AlTi₂N (space group P6₃/mmc, No. 194), sheared by +2.25% between the [0001] and [11-20] axes by DFT (r2SCAN) → electron-phonon coupling constant λ 0.284, electrons' mean free path at 300 K 8.008 nm
TaNb₃ (space group Fm-3m, No. 225) by DFT (r2SCAN) (remark: doubtful: two programs disagree under PBEsol) → electron-phonon coupling constant λ 1.353
InNb₆Ta (space group Pm-3, No. 200) by DFT (r2SCAN) → electron-phonon coupling constant λ 0.476, electrons' mean free path at 300 K 2.824 nm
IrAl7 (space group Cmmm) by DFT (r2SCAN) → electron-phonon coupling constant λ 0.477, electrons' mean free path at 300 K 8.982 nm
Cu₂STe (space group P-4m2, No. 115), +1.6% isotropic strain within the (100) plane by DFT-PBEsol → electron-phonon coupling constant λ 0.540, electrons' mean free path at 300 K 5.756 nm
PtY₂Si (space group Amm2, No. 38) by DFT (r2SCAN) → electron-phonon coupling constant λ 0.369, electrons' mean free path at 300 K 4.791 nm
TiHfSi₂ (space group Pmn2₁, No. 31) by DFT-PBEsol → electron-phonon coupling constant λ 0.130, electrons' mean free path at 300 K 15.52 nm
NiTiSi₄ (space group P4/mmm, No. 123), under biaxial strain of +1.6% in the (100) plane, other dimensions fixed by DFT (r2SCAN) → electron-phonon coupling constant λ 0.245, electrons' mean free path at 300 K 10.23 nm
W₂ZrN₃ (space group Cm, No. 8) by DFT (r2SCAN) → electron-phonon coupling constant λ 0.625, electrons' mean free path at 300 K 4.056 nm
Nb3Au (space group Cmmm) by DFT (r2SCAN) → electron-phonon coupling constant λ 0.523, electrons' mean free path at 300 K 5.871 nm
NbTaW2Si2 (space group Fmm2) by DFT (r2SCAN) → electron-phonon coupling constant λ 0.772, electrons' mean free path at 300 K 2.630 nm
Al₃W (space group Pmm2, No. 25) by DFT-PBEsol → electron-phonon coupling constant λ 0.431, electrons' mean free path at 300 K 8.371 nm